* amorphous Al2O3 with 7.2 OH per nm², reaction Si(nPr)Cl3 → SiC3H7Cl2* + Cl* (Si(nPr)Cl3 = trichloro(propyl)silane), 1.11 nm² cell, gas at 10 Pa: transition-state theory on optB88-vdW//r²SCAN+rVV10 (remark: r2SCAN+rVV10 missed its lab check on sticking probabilities; includes a surface proton's move; one patch of a glass that a learned potential made; other bonds change too; the product can fall back, so it assumes a further step that takes 1 s; the slab has a lower form; with estimated vibrations) lg(r_net / s⁻¹) per site, competing pathways excluded, T = 150 °C 3.3, lg(r_net / s⁻¹) per site, competing pathways excluded, T = 250 °C 0.7, lg(r_net / s⁻¹) per site, competing pathways excluded, T = 350 °C -1.8, lg(r_net / s⁻¹) per site, competing pathways excluded, T = 450 °C -3.7
* free pair of neutral nickel and technetium atoms, lowest-energy state found, ratio of the interatomic potential to the unscreened nuclear repulsion: scalar-relativistic r²SCAN (remark: not checked against measurements; r2SCAN's free Tc atom has a configuration that isn't the lowest in CCSD(T)) Coulomb screening factor for atoms 1.5 Å apart 0.000583, Coulomb screening factor for atoms 1.6 Å apart 0.000251, Coulomb screening factor for atoms 1.8 Å apart -0.000132, Coulomb screening factor for atoms 2 Å apart -0.000292
* graphite(0001) surface, one impact of a neutral 14 eV Ar atom, incidence angle 45° from the surface normal, impact parameters 1.47 and 0.92 Å to two top-layer C atoms, slab at 0 K: r²SCAN molecular dynamics (remark: not checked against measurements; one trajectory, not a mean) number of ruptured substrate bonds in the final configuration 0.00
* interstitial H in a-InGaZnO4 cooled at a rate of 3 K ps⁻¹, 168-atom cell, configuration 6: r²SCAN + transition-state theory (remark: a learned potential made the glass; the activation energy is too high, to judge by measurements) Ea of defect diffusion in charge state +1, 100–400 °C 1.48 eV, log10 of the frequency factor D0 for diffusion in cm²/s, charge +1, 100–400 °C -0.4
* interstitial fluorine in amorphous indium gallium oxide (In:Ga = 2:1), EF at the CBM, referenced to ½F2: HISS (remark: a learned potential made the glass; not checked against measurements) standard deviation of the defect formation energy across sites (q = -1) 0.46 eV
* gaseous WOF4(thf), thf: tetrahydrofuran: PBE0-D3(BJ) μ 5.96 D, HOMO level -8.72 eV, theoretical ΔE_HOMO-LUMO 5.76 eV, zero point energy 347.5 kJ mol⁻¹, S°_298 472 J/(mol K), harmonic wavenumber of the strongest infrared band 668 1/cm
* OH⁻-mediated Ge–Si bond scission in the SiGe model cluster Ge(SiH3)F2-SiH3 in water, extra explicit waters: 3, etchant: 1 M, mechanism: associative: ωB97M-V/SMD//B3LYP-D4 (remark: this method missed its lab check; the change with temperature is unreliable; ωB97M-V's barriers for Ge and SiGe are far above those from measured etch rates) Gibbs free energy barrier at 80 °C (largest rise from the reactants or any preceding minimum) 118.6 kJ mol⁻¹, log₁₀(k_TST/s⁻¹) per bond (80 °C, [etchant] = 1 M) -4.7
* a free-standing (100) film of 6 cation layers cut from antipolar orthorhombic (Pbca) Hf0.5Zr0.5O2, indexed on a 10.0 × 5.2 × 5.1 Å cell, Hf and Zr in alternate planes, with 1 × (O replaced by NH) on each face per 27 Å² cell: HSE06 on r²SCAN+rVV10 geometries (remark: this method missed its lab check; sensitive to the arrangement of H; the k-mesh can miss a band edge) mean bulk-based ionization potential (IP) of the top and bottom surfaces 7.74 eV
* gas-phase electron-impact dissociative ionization e + InH(OH2) → InH⁺ + H2O + 2e: ωB97M-V//ωB97X-D3(BJ) (remark: not checked against measurements) thermochemical threshold at 0 K 8.29 eV
* bare Mo(110) slab, acetic acid adsorbed, 1.12 nm² periodic slab, gas held at 10 Pa: transition-state theory on r²SCAN+rVV10 (remark: the adsorbed molecule has a nearly broken bond) log10 of the fractional coverage of physisorbed or chemisorbed intact molecules in equilibrium with the gas at 250 °C, not counting reactions 0.0
* bare anatase TiO2(101), reaction HfCl3* → HfCl2* + Cl* (further dissociation; following HfCl4 → HfCl3* + Cl*; the grafted Hf is bonded to three O of the surface), 1.16 nm² cell: r²SCAN+rVV10 (remark: not checked against measurements) forward activation energy 0.09 eV, energy barrier of the reverse step 0.02 eV
* amorphous In-Ga-O with In:Ga = 1:2, H atom (neighbours Ga at 1.54 Å (which has 3 O); nearest O at 2.65 and 2.83 Å) at an O vacancy holding two H (charge 0; as two H on metals; the missing O was bonded to 1 In and 2 Ga; nearest metals Ga at 1.9 Å, In at 2.4 Å, In at 3.1 Å, Ga at 3.3 Å and Ga at 3.4 Å): DFT-r2SCAN (remark: such values missed their lab check, which had only other elements; a learned potential made the glass; includes a lasting rearrangement of the glass) ²H quadrupole coupling C_Q (eQV_zz/h) 0.079 MHz, asymmetry parameter η of the electric field gradient tensor 0.09
* Pt2Si in I4/mmm, r2SCAN structure: DFT-r2SCAN vF (Fermi-surface average) 12.2 ×10⁵ m/s
* MgO in No. 225, O recoil, 24.8 eV transferred to an atom coordinated to 6 Mg, single event, 184 atoms per cell, 0 K, initial momentum along [-0.24 -0.73 1], 37° off the direction to a bonded atom, O lying 2.9 Å downrange at a lateral offset of 0.7 Å: HSE06 on r²SCAN geometries (remark: not checked against measurements) stored defect energy after relaxation 9.60 eV
* 2-atom molybdenum cluster on an unsupported MoS2 monolayer with one out of 16 upper-layer S atoms missing, lowest total energy among the structures sampled, no cluster-surface reaction: rev-vdW-DF2 (remark: the same calculation in r2SCAN+rVV10 missed its lab check; each separated part has a vacancy of its own; rests on an intact structure that is metastable against reacting with the surface; the flat form isn't level) Eb = [n E_adatom/slab − E_cluster/slab − (n − 1) E_slab]/n 0.20 eV, detachment energy of one atom to an isolated adatom 0.41 eV
* wurtzite ZnO containing 41.7 at.% magnesium relative to total cations, zero external stress, single Zn28Mg20O48 SQS cell, concerted ferroelectric switching via layered hexagonal geometry: DFT (LDA) (remark: the same calculation in r2SCAN+rVV10 missed its lab check; real films switch at far lower fields) forward-switching intrinsic Ec, from the steepest gradient of the energy–polarization path 10.9 MV/cm, Ec,int from the path's maximum slope, backward direction 10.9 MV/cm
* amorphous form of Ga2O3, O atom (neighbours Ga at 1.83 Å (which has 4 O), Ga at 1.85 Å (4 O), Ga at 2.10 Å (5 O); 3.38 Å from the defect) at an O vacancy holding one H (charge +1; as H on metal; the missing O was bonded to 3 Ga; nearest metals Ga at 1.8 Å, Ga at 1.9 Å, Ga at 2.4 Å, Ga at 3.3 Å and Ga at 3.6 Å): HSE06 on r²SCAN geometries (remark: such values missed their lab check; a learned potential made the glass) ¹⁷O quadrupole coupling constant (C_Q) 5.05 MHz, asymmetry parameter η of the electric field gradient tensor 0.46
* Al(N(CH3)2)(acac) adsorbed on Al/Ir-terminated IrAl(110), acac: acetylacetonate: rev-vdW-DF2 q_Bader(ads) 0.55 e, ΔΦ (after minus before adsorption) at one adsorbate per 1.79 nm² -0.98 eV, highest harmonic wavenumber of the adsorbate 3117 1/cm
* gas-phase reaction Ga(C2H5)3 + HI → Ga(C2H5)2I + C2H6: PBE0-D3(BJ)//ωB97X-D3(BJ) (remark: the same calculation in ωB97M-V missed its lab check on activation energies) enthalpy barrier at 298 K with respect to the free reactants on the singlet potential energy surface -9.8 kJ mol⁻¹
* Co/Si-terminated CoSi(100) with one Co atom 0.9 Å below the surface replaced by Zn, off-site relaxation of Zn: r²SCAN+rVV10 on rescaled rev-vdW-DF2 geometries (remark: the same calculation in rev-vdW-DF2 missed its lab check on pure metals; the slab may have a lower magnetic state) E_segr from a like site at 4.3 Å depth to this site (negative if exothermic) -1.14 eV
* a shorted capacitor of wurtzite AlN (0001) between Ru(0001) electrodes, 8 cation planes thick, hcp Ru strained to fit the film, abrupt single-domain model: TASK on r²SCAN+rVV10 geometries (remark: the same calculation in HSE06 missed its lab check; sensitive to the k-mesh) electron barrier height for polarization directed away from the interface 3.88 eV, electron injection barrier at the electrode to which the polarization points 4.01 eV, Schottky barrier for holes ΦBp (P away from the contact) 2.13 eV, hole barrier height for polarization directed toward the interface 2.00 eV
* Si(nPr)(OMe)3 adsorbed on amorphous Si3N4 with 4.3 NH2 and 4.3 NH per nm², coverage 0.43 per nm², intact: r²SCAN+rVV10 (remark: one small patch, and a learned potential made the glass; the surface is metastable, as it has a lower form) total Bader charge summed over the adsorbate atoms, net of nuclear charge -0.01 e, vacuum energy level shift on adsorption -0.07 eV
* one layer of pseudomorphic Zn on Cu(100): DFT-PBEsol (remark: the added element's arrangement is assumed) E_vac − EF 4.48 eV
* a-InGaZnO (In:Ga:Zn = 5:1:6), O atom (bonded to 2 In and 2 Zn; 3.17 Å from the defect) at an O vacancy holding one H (charge +1; as H on metal; the missing O was bonded to 2 In and 2 Zn; nearest metals Zn at 2.2 Å, In at 2.2 Å, Zn at 2.6 Å, Zn at 2.6 Å and In at 2.7 Å): LAK on r²SCAN geometries (remark: such values missed their lab check; a learned potential made the glass) ¹⁷O quadrupole coupling constant (C_Q) 3.03 MHz
* acid attack by aqueous H3O⁺ that hydrolyzes the Si-N bond of the Si oxynitride model cluster Si(NHSiH3)(OSiH3)(OH)-NHSiH3, extra explicit H2O: 3, etchant: 1 M, path: second alternative to the lowest found, mechanism: associative: PBE0-D3(BJ)/SMD//B3LYP-D4 (remark: this method missed its lab check; ωB97M-V's Si-N barriers are far below those from measured etch rates) Gibbs free energy barrier at 25 °C (largest rise from the reactants or any preceding minimum) 53.4 kJ mol⁻¹
* monoclinic HfO2, pair made of fluorine incorporated on the oxygen sublattice and fluorine incorporated on the oxygen sublattice, lowest-energy configuration for each charge state: DFT-HSE06 (remark: not checked against measurements) V_rel (q = -1, EF = VBM) -1.2 Å^3, relaxation volume in charge state -1 with the Fermi level at the conduction band minimum -1.3 Å^3
* dissociative electron attachment to gas-phase FeO producing Fe⁻ and O: ωB97M-V//ωB97X-D3(BJ) (remark: not checked against measurements; unsure, as CCSD(T) disagrees) thermochemical threshold at 0 K 3.70 eV
* SiO2 on Si0.5Ge0.5(001) strained to Si, Si atom (bonded to 1 H at 1.48 Å, 2 Si at 2.37 to 2.40 Å and 1 Ge at 2.39 Å; 0.8 Å into the Si0.5Ge0.5 from the interface) in a stack: PBEsol ΔSCF on HSE06 geometries (remark: atoms' shifts narrowly missed their lab check; one small model of the interface; the alloy is an ordered stand-in; the frozen core made Si's shifts 12% too large in test molecules) Si 2p XPS peak shift toward higher binding energy from the average position inside the Si0.5Ge0.5 0.05 eV, initial-state (IS) term of the Si 2p core-level shift (CLS) with the mean line inside the Si0.5Ge0.5 set to zero -0.14 eV, final-state (relaxation) component of the Si 2p chemical shift referenced to the mean peak position inside the Si0.5Ge0.5 0.19 eV
* formation of Si(CH3)2(OC(CF3)(CHC(CF3)(O)))* and CH3* from Si(CH3)3(OC(CF3)(CHC(CF3)(O)))* on the Ru(0001) slab: optB88-vdW//rev-vdW-DF2 (remark: the same calculation in rev-vdW-DF2 missed its lab check) activation energy (Ea) relative to the adsorbed reactant state 0.93 eV, transition-state energy relative to the gas-phase reactant -1.90 eV
* bilayer of WSSe (Se-W-S from the bottom) on MoSSe (S-Mo-Se from the bottom) sliding from AbA BcB to AbA CaC stacking, anion positions in capital letters, lowest plane first, strained to remove the lattice mismatch: DFT (LDA) (remark: not checked against measurements) maximum lateral restoring force per unit area for interlayer sliding out of AbA CaC stacking 545 MPa
* 4H-SiC, magnesium incorporated on the silicon sublattice, 4H polytype, charge -1, spin 1/2, on the quasi-cubic site of Si, about Cs symmetry, nucleus: Si with 4 C at 1.85 to 1.89 Å, 1.85 Å from the atom with the most spin, mean of 2 alike: PBEsol on HSE06 geometries (remark: a mean over unlike nuclei or directions; the isotropic part lacks core polarization) A_iso(²⁹Si) 16.7 MHz, axial component b of the ²⁹Si hyperfine tensor (A∥ = a + 2b) 0.35 MHz
* Si–Si bond cleavage by water in the presence of aqueous F⁻ in the Si model cluster SiH(SiH3)2-SiH3, extra explicit waters: 3, etchant: 1 M, mechanism: associative: PBE0-D3(BJ)/SMD//B3LYP-D4 (remark: this method missed its lab check) product-complex free energy at 25 °C, referenced to the free reactants -7.7 kJ mol⁻¹